Simulation summary

r2SCAN+rVV10 predicts that B2S2O9 in C2 has a heat of formation of -1.78 eV atom⁻¹.